Calculated properties

[DFT-r2SCAN] Cu2ZnSiSe4 [I-4]: mass density = 5.28 g/cm³, formation energy ΔE_cp relative to the most competing phases = -2 meV/atom, atomisation energy per atom = 3.50 eV/atom [measured: Cu2ZnSiSe4 (wurtz-stannite, Pmn21): density = 5.242 g/cm³ (300 K, X-ray)]
[r2SCAN+rVV10] Sr3SbO [Pm-3m]: mass density = 5.09 g/cm³, formation energy ΔE_cp relative to the most competing phases = 135 meV/atom, atomisation energy per atom = 4.06 eV/atom, DOS at the Fermi level = 0.50 per eV per atom
[rev-vdW-DF2] BaIn2Te2 [R-3m]: mass density = 5.63 g/cm³, formation energy ΔE_cp relative to the most competing phases = 25 meV/atom
[optB86b-vdW] BaScSb2 [P21/c]: mass density = 5.33 g/cm³, formation energy ΔE_cp relative to the most competing phases = 39 meV/atom, DOS at the Fermi level = 0.22 per eV per atom